First-principles data

Formula & Space group & Functional & Crystal density [g/cc] & Formation energy ΔEcp relative to the most competing phases [meV atom⁻¹] & Cohesive energy Ec [eV per atom] & Total density of states (TDOS) at EF [per eV per atom] \\
\hline
Os3Co & P6_3/mmc, #194 & DFT-r2SCAN & 20.01 & 129 & 7.14 & 0.71 \\